DFT results

In-Ga-Zn oxide (amorphous, 2:3:1 metal atomic ratio), Ga atom (with a share of the trapped electrons; neighbours O at 1.86, 1.93 and 1.94 Å; nearest metal Ga at 2.49 Å; 3.1 Å from the defect) at interstitial H (charge -1; as a hydroxyl; nearest metals In at 2.3 Å, Ga at 2.5 Å, Ga at 2.6 Å, Ga at 2.7 Å and Zn at 3.0 Å) by r2SCAN (remark: not checked against measurements; a learned potential made the glass; metals trap two of the electrons, and in HSE06 such forms are almost never as stable as charge +1; includes a lasting rearrangement of the glass; without the cell's charged background, about 0.2 eV higher per unit of positive charge; with the core hole its sign may differ) -> initial-state Ga 1s binding-energy shift (relative to its element's mean in the defect-free film) 0.01 eV, initial-state Ga 1s binding-energy shift (relative to the same atom without the defect) 0.18 eV
In-Ga-Zn oxide (amorphous, 1:4:1 metal atomic ratio), Ga atom (bonded to 4 O; 3.23 Å from the defect) at an O vacancy (charge +2; the missing O was bonded to 1 In and 2 Ga; nearest metals Ga at 2.6 Å, In at 2.6 Å, Ga at 2.8 Å, Ga at 3.0 Å and Ga at 3.2 Å) by r2SCAN (remark: not checked against measurements; a learned potential made the glass; without the cell's charged background, about 0.2 eV higher per unit of positive charge; with the core hole its sign may differ) -> initial-state Ga 1s binding-energy shift (relative to its element's mean in the defect-free film) 0.26 eV, initial-state Ga 1s binding-energy shift (relative to the same atom without the defect) 0.20 eV
amorphous Ga-Zn mixed oxide with a molar Ga-to-Zn ratio of 2:1, Ga atom (neighbours O at 1.83, 1.84 and 1.91 Å; H at 1.64 Å; nearest metal Zn at 3.16 Å; 1.64 Å from the defect) at interstitial H (charge -1; as H on metal; nearest metals Ga at 1.6 Å, Zn at 1.8 Å, Zn at 3.0 Å, Ga at 3.4 Å and Ga at 3.4 Å) by r2SCAN (remark: not checked against measurements; a learned potential made the glass; usually not the lowest form at this charge; without the cell's charged background, about 0.2 eV higher per unit of positive charge; with the core hole its sign may differ) -> initial-state Ga 1s binding-energy shift (relative to its element's mean in the defect-free film) -0.22 eV, initial-state Ga 1s binding-energy shift (relative to the same atom without the defect) -0.24 eV
non-crystalline Ga2O3, Ga atom (bonded to 5 O; 2.48 Å from the defect) at interstitial H (charge +1; as a hydroxyl; nearest metals Ga at 2.5 Å, Ga at 2.5 Å, Ga at 2.8 Å, Ga at 2.9 Å and Ga at 3.2 Å) by r2SCAN (remark: not checked against measurements; a learned potential made the glass; includes a lasting rearrangement of the glass; without the cell's charged background, about 0.2 eV higher per unit of positive charge; with the core hole its sign may differ) -> initial-state Ga 1s binding-energy shift (relative to its element's mean in the defect-free film) 0.53 eV, initial-state Ga 1s binding-energy shift (relative to the same atom without the defect) 0.10 eV